Ni2Fe2Ir3 (space group Cmcm); PBEsol; magnetization M 0.81 μ_B/atom